First-principles data

Compound & Symmetry & Case & Theory & Remark & Result & experiment \\
\hline
silanol-terminated (101) alpha-cristobalite SiO$_2$ with 4.9 Q³ Si-OH sites per nm² & - & ordered monolayer of the silanetriol C11H27NO3Si (O-H* + R-Si(OH)3 → O-Si(OH)2R* + H2O, R = 11-aminoundecyl), molecular coverage 4.9 nm⁻², 2 per periodic cell & BEEF-vdW on rev-vdW-DF2 geometries & not checked against measurements; the silanes aren't cross-linked & reaction energy per molecule relative to the uncoated surface and gas-phase molecules (negative = favorable) -1.14 eV & - \\
non-crystalline TiO$_2$ & - & one H2O molecule, lowest-energy interstitial site of one cell, centre 2.18 Å from the nearest pristine host atom, shortest contact with the host H···O 1.60 Å, static configuration & r2SCAN+rVV10 & a learned potential made the glass; for the intact gas, which may also react with the glass & net Bader charge on the molecule 0.02 e; longest intramolecular bond length 0.994 Å; max. glass-atom displacement 0.40 Å; glass strain energy 0.75 eV & - \\
Ir(EtCp)(CO)2/purge/NH$_3$/purge/H$_2$/purge cycle for thermal Ir ALD on Ir(111) & - & doses: 10 Pa for 2 s then 100 Pa for 10 s then 100 Pa for 10 s, with 5 s purges & a mean-field microkinetic model on optB88-vdW//rev-vdW-DF2 (worse than guessing on published processes) & this model missed its lab check; the precursor already loosens a ligand as it lands; the model has no sink for the precursor's carbon, so any that stays limits growth; self-limited growth, with solid C favoured; not yet steady & net growth per cycle (GPC) of Ir at 100 °C 0.23 atoms/nm² & - \\
bixbyite indium oxide & Ia-3, No. 206 & chromium-for-indium substitution (Cr$_{\mathrm{In}}$), charge +1, spin 1, on the In site with 6 O at a mean 2.19 Å, about C2 symmetry, nucleus: In with 6 O at 2.11 to 2.26 Å, 3.83 Å from the atom with the most spin, mean of 2 alike & PBEsol on HSE06 geometries & the isotropic part lacks core polarization & A$_{iso}$(¹¹⁵In) 16.5 MHz; anisotropic ¹¹⁵In hyperfine interaction constant b (A∥ = a + 2b) -0.44 MHz & - \\
amorphous indium gallium zinc oxide with an atomic ratio of In:Ga:Zn = 1:1:2 & - & H atom (neighbours Zn at 1.75 Å (which has 5 O); nearest O at 2.28 and 2.49 Å) with the most spin in its sphere at interstitial H (charge 0; as H on metal; nearest metals Zn at 1.7 Å, Zn at 2.3 Å, In at 2.7 Å, Ga at 2.7 Å and Zn at 3.0 Å) & HSE06 on r2SCAN geometries & a learned potential made the glass; this form is never the stable one in HSE06 & s-projected atomic spin population (PAW sphere) 0.278 electrons & - \\
GaAs (space group F-43m) doped with 8.1×10²⁰ cm⁻³ Ge occupying 3.7% of the Ga sublattice & - & periodic neutral impurities, r2SCAN lattice of the undoped host & r2SCAN & not checked against measurements & computed band gap change due to dopant-induced lattice strain alone -0.052 eV & - \\
alpha-alumina & R-3c, No. 167 & zirconium-for-aluminum substitution (Zr$_{\mathrm{Al}}$), most stable geometry for each charge state & DD-r2SCAN & not checked against measurements & (0/-) charge transition level above the VBM 8.53 eV; pressure derivative of the (0/-1) level position above the valence-band maximum 16 meV/GPa; rate of change with pressure of E$_C$ − E$_T$ for the (0/-1) level 35 meV/GPa & - \\
amorphous indium gallium zinc oxide with an atomic ratio of In:Ga:Zn = 1:3:2 & - & O atom (bonded to 1 Ga and 2 Zn; 3.28 Å from the defect) at an O vacancy holding one H (charge +1; as H on metal; the missing O was bonded to 1 In, 1 Ga and 1 Zn; nearest metals Zn at 1.7 Å, Ga at 2.0 Å, In at 2.6 Å, Ga at 3.1 Å and Ga at 3.2 Å) & LAK on r2SCAN geometries & such values missed their lab check; a learned potential made the glass & ¹⁷O quadrupole coupling C_Q (eQV_zz/h) -3.27 MHz & - \\
CHCHCHC(CH)CHC adsorbed on Ru(0001) with an O precoverage of 3.9 nm⁻² & - & cell cross-section 1.02 nm^2 & rev-vdW-DF2 & the layer rearranges into a higher form than its reference, and a lower one may exist & net adsorbate charge (Bader partitioning of the electron density) -1.09 e; change in work function due to adsorption -0.69 eV; largest harmonic frequency of the adsorbed species 3060 1/cm & - \\
freestanding (10-10)-oriented film of wurtzite AlN (P63mc, 6 cation layers thick) & - & ε$_{xx}$ = ε$_{yy}$ = -2%, clean slab & r2SCAN+rVV10 & not checked against measurements & cation interlayer distance d_1,2, counted from the surface and averaged over the two sides of the slab 2.657 Å; cation interlayer distance d_2,3, counted from the surface and averaged over the two sides of the slab 2.710 Å; cation interlayer distance d_3,4, counted from the surface and averaged over the two sides of the slab 2.717 Å & - \\
ZrSi2 & Cmcm & (010) surface, outer planes as cut: Zr/Si/Si/Zr at depths of 0.0/0.8/2.3/3.1 Å, axes: 3.7 × 14.8 × 3.7 Å & RPBE//rev-vdW-DF2 & not checked against measurements & workfunction 3.17 eV & ZrSi2 (Cmcm): work function = 3.9 eV \\
pair of neutral Mn and Cd atoms in vacuum & - & lowest-energy electronic solution found, vs. two non-interacting atoms & scalar-relativistic CCSD(T) & not checked against measurements & interatomic potential at 0.3 Å 7756.9 eV; interatomic potential at 0.35 Å 5218.7 eV; interatomic potential at 0.4 Å 3639.6 eV; interatomic potential at 0.45 Å 2622.5 eV; interatomic potential at 0.5 Å 1939.3 eV; interatomic potential at 0.6 Å 1044.9 eV & - \\
a single Cu adatom on Mo(110) with Ge in a quarter of its top layer & - & - & PBEsol & the same calculation in r2SCAN+rVV10 missed its lab check on metal adatoms; the added element's arrangement is assumed & E$_b$ of the adatom relative to the free atom (negative = bound) -3.441 eV & - \\
gaseous bis(trimethylsilyl)selenium (Se(SiMe3)2) & - & C atom (bonded to 3 H and Si; one of 6 alike), single molecule in vacuum & r2SCAN on r2SCAN+rVV10 geometries & - & C Bader charge (ground state) -0.72 e; q$_{Bader}$(C) with the core hole (hole charge included) -1.40 e; range (max − min) of C 1s shifts over like atoms in the initial-state approximation 0.12 eV & - \\
V_O+H complex in a-GaZnO with Ga:Zn = 2:1 & - & at E$_F$ = E$_{CBM}$, against ½O$_2$ and ½H$_2$ & DD-PBE0 & a learned potential made the glass; not checked against measurements; some of its traps are shallow in r2SCAN, and may ionise in a larger cell & std. dev. of formation energy over sites, q = -1 0.48 eV & - \\
amorphous Si$_2$N$_2$O surface terminated with 1.7 NH$_2$, 3.4 OH and 3.4 NH groups per nm² & - & band of the bend of OH bonded to Si (mixed with the rock of NH2 bonded to Si; the 3rd highest in wavenumber of 3 such; one mode per cell), supercell cross-section 1.2 nm² & rev-vdW-DF2 & not checked against measurements; one small patch, and a learned potential made the glass & IR band intensity per simulation cell (electric field along the surface normal) 0.4 km/mol & - \\
tetragonal tungsten disilicide & I4/mmm, No. 139 & hydrogen interstitial defect (H$_{\mathrm{i}}$) & PBEsol + defect scattering theory & not checked against measurements; only the initial slope, as a whole at.% may add far less; may not be converged with the cell's size & isotropic average of the dilute-limit defect resistivity per at.% 5.53 μΩ cm per at.% & - \\
aqueous conversion of [TiOCl(H2O)4]⁺ (distorted octahedral, singlet) to [TiCl(OH)2(H2O)3]⁺ (octahedral, singlet) & - & reaction balanced with liquid water & PBE0-D3(BJ)/SMD//B3LYP-D4 with no outer waters & not checked against measurements & standard Gibbs energy change (ΔG°, 25 °C) -0.9 kJ mol⁻¹ & - \\
low-k organosilicate glass (SiCOH) with a 1:3 CH3:Si ratio (Si$_{30}$C$_{10}$O$_{55}$H$_{30}$ supercell) & - & reaction Si-O + H2 → Si-H + H-O of one molecule with one Si-O bond, initial structure without the molecule, one site selected for a low TS, d(Si–O) = 1.63 Å, ∠Si–O–Si = 126°, neighbors: 4 O (attacked Si), 2 Si (leaving O) & r2SCAN+rVV10 & the glass is a bond-switching model & Bader charge on the attacked Si atom 3.26 e; q$_{Bader}$(leaving O) -1.63 e & - \\
amorphous InGaZnO4 of low density (4.75 g/cm³) & - & Zn atom (bonded to 4 O at 1.88 to 2.03 Å), defect-free, quenched sample 6 & r2SCAN with semicore states & such values missed their lab check; a learned potential made the glass; the sign means little, as η is near 1 & C_Q(⁶⁷Zn) -17.1 MHz & - \\
Si(110) surface with all other sites capped by H & - & band of the bend of SiH bonded to three Si (the lower in wavenumber of 2 such; one mode per cell) at the reacting site before the step SiH3CH3(g) → SiH2CH3* + H* (at two bonded surface atoms (bare Si and bare Si)), supercell cross-section 1.3 nm² & PBEsol & - & harmonic frequency 550 1/cm & - \\
RuI$_3$ on Ru/Si-terminated RuSi(110) (CsCl prototype) & - & - & RPBE//rev-vdW-DF2 & the same calculation in rev-vdW-DF2 missed its lab check & adsorption energy (negative values indicate binding) -3.40 eV; E$_{form}$ (ref. Ru(s), HI(g), H$_2$(g)) -2.23 eV & - \\
bare Cu(111) versus methylated amorphous SiO2 (a model of SiOCH), with 2.8 Si-CH3 and 1.4 OH per nm² & - & initial uptake of bis(cyclopentadienyl)ruthenium after the inhibitor (dimethylamino)trimethylsilane (100 Pa; a full layer wherever it stays), precursor at 10 Pa & transition-state theory on r2SCAN+rVV10 (no better than guessing on published processes) & this method missed its lab check on sticking probabilities; first steps on ideal surfaces, not a film's selectivity; one patch of a glass that a learned potential made; the slab may have a lower form; this approach missed its lab check on selectivity; uptake on Cu(111) may be too high & lg of the substrate-to-substrate uptake rate ratio, Cu(111) divided by SiOCH, T = 150 °C 24.3; lg of the substrate-to-substrate uptake rate ratio, Cu(111) divided by SiOCH, T = 250 °C 18.8; lg of the substrate-to-substrate uptake rate ratio, Cu(111) divided by SiOCH, T = 350 °C 15.2 & - \\
A15 V$_3$Ir & Pm-3n, No. 223 & r2SCAN-relaxed structure & HSE06 + Boltzmann transport with a constant relaxation time & the same calculation in r2SCAN missed its lab check on Hall coefficients for a constant mean free path; the mean Hall coefficient's sign depends on the scattering that is assumed & 295 K ordinary Hall coeff. (low field, − for electrons, + for holes) 0.007 ×10⁻¹⁰ m³/C & - \\